DFT results

[hybrid DFT (HSE06)] AsBiCu2O6 (space group Pnma, no. 62): sizes of the largest moments within atomic spheres (Cu) = 0.74 μB, sizes of the largest moments within atomic spheres (O) = 0.14 μB
[DFT (r2SCAN)] Co6GaV (space group P4/mmm, no. 123): site moments (V) = -1.40 μB, site moments (Ga) = -0.05 μB